the reaction CH3* → CH2* + H* on Al/Co-terminated CoAl(110) precovered with 7.7 CH3 per nm² (0.91 nm² cell) was studied in harmonic transition-state theory on rev-vdW-DF2 (remark: this method missed its lab check on clean surfaces' barriers), where its log₁₀(k_−1/s⁻¹), reverse step, per site with θ = 1 for each reacting adsorbate, T = 300 °C equals 9.9.
Within harmonic transition-state theory on rev-vdW-DF2, the reaction Al(Me-amd)(C2H5)2* → Al(Me-amd)(C2H5)* + C2H5* on Al-terminated NiAl(100) (Me-amd: N,N'-dimethylacetamidinate) (remark: this method missed its lab check on barriers) is found to have a log₁₀(k_−1/s⁻¹), reverse step, per site with θ = 1 for each reacting adsorbate, T = 300 °C of 1.8 and a log10 of the fraction of gas-phase collisions with the surface that lead to reaction at 300 °C of 0.0.